First-principles data

Task: estimate the DFT-HSE06 result for Ge8Se7S (No. 2).
Answer: calculated band gap with spin-orbit coupling 1.40 eV

Task: estimate the r2SCAN's bands with HSE06's correction to the gap (with spin-orbit coupling) result for zinc diselenite (No. 60) (temperature: 300, carriers: holes, doping: 19).
Answer: calculated band gap with spin-orbit coupling 4.40 eV

Task: estimate the r2SCANh result for YAgBi22Al8O48 (No. 1).
Answer: calculated band gap with spin-orbit coupling 1.80 eV, density 7.90 g/cm³ and energy above competing phases 77 meV/atom

Q: What does r2SCANh give for La16In15IrO48 (P-1)?
A: The calculated band gap with spin-orbit coupling is 2.53 eV, the density is 7.34 g/cm³ and the energy above competing phases is 4 meV/atom.

Q: What does DFT-HSE06 give for BiHf7Si7BO32 (No. 25)?
A: The calculated band gap with spin-orbit coupling is 2.48 eV.

Q: What does DFT-HSE06 give for Rb8FeSb7S16 (No. 5)?
A: The calculated band gap with spin-orbit coupling is 2.04 eV.

Task: estimate the DFT-HSE06 result for Zn38PdO40 (No. 156).
Answer: calculated band gap with spin-orbit coupling 2.44 eV, density 5.69 g/cm³ and energy above competing phases 28 meV/atom

Q: What does DFT-HSE06 give for Tl6W2TeO18 (No. 136)?
A: The calculated band gap with spin-orbit coupling is 1.75 eV.